First-principles data

[r²SCAN with independent particles and HSE06's gap] Cu1 O2 Rb3 (P21/c), gap: HSE06, wavelength: 589, thickness: 500: spread of the onset of absorption between polarisations = 0.06 eV, absorption coefficient at 589 nm = 0.00 per μm, limiting solar efficiency of a film 500 nm thick = 1.1 %, electronic permittivity by independent particles = 3.13, Abbe number = 19.3
[r²SCAN with independent particles and HSE06's gap] Cd1 Cu2 O4 (I41/a), gap: HSE06, wavelength: 589, thickness: 500: spread of the onset of absorption between polarisations = 0.00 eV, absorption coefficient at 589 nm = 1.99 per μm, limiting solar efficiency of a film 500 nm thick = 20.1 %, electronic permittivity by independent particles = 7.77
[r²SCAN with independent particles and HSE06's gap] Al2 P4 Sr3 (C2/c), gap: HSE06, wavelength: 589, thickness: 500: spread of the onset of absorption between polarisations = 0.24 eV, absorption coefficient at 589 nm = 0.08 per μm, limiting solar efficiency of a film 500 nm thick = 10.8 %, electronic permittivity by independent particles = 7.34
[r²SCAN+U with independent particles and HSE06's gap] Ga4 O9 V2 (C2/m), gap: HSE06, wavelength: 589, thickness: 500: spread of the onset of absorption between polarisations = 0.09 eV, absorption coefficient at 589 nm = 0.00 per μm, limiting solar efficiency of a film 500 nm thick = 1.8 %, electronic permittivity by independent particles = 3.71, Abbe number = 33.9
[r²SCAN with independent particles and HSE06's gap] C1 S1 Y2 (R-3m), gap: HSE06, wavelength: 589, thickness: 500: spread of the onset of absorption between polarisations = 0.22 eV, absorption coefficient at 589 nm = 23.56 per μm, limiting solar efficiency of a film 500 nm thick = 9.7 %, electronic permittivity by independent particles = 12.57
[r²SCAN+rVV10 with independent particles and HSE06's gap] Sc2Ti3O9 (C2/m), gap: HSE06, wavelength: 589, thickness: 500: spread of the onset of absorption between polarisations = 0.38 eV, absorption coefficient at 589 nm = 0.00 per μm, limiting solar efficiency of a film 500 nm thick = 0.5 %, electronic permittivity by independent particles = 5.19, Abbe number = 19.1
[r²SCAN with independent particles and HSE06's gap] In8 P7 S8 Sb1 Zn8 (P1), gap: HSE06, wavelength: 589, thickness: 500: spread of the onset of absorption between polarisations = 0.51 eV, absorption coefficient at 589 nm = 2.31 per μm, limiting solar efficiency of a film 500 nm thick = 25.4 %, electronic permittivity by independent particles = 7.18
[r²SCAN with independent particles and HSE06's gap] Al1 In1 O3 (P63/mmc), gap: HSE06, wavelength: 589, thickness: 500: spread of the onset of absorption between polarisations = 0.69 eV, absorption coefficient at 589 nm = 0.00 per μm, limiting solar efficiency of a film 500 nm thick = 0.0 %, electronic permittivity by independent particles = 3.41, Abbe number = 44.0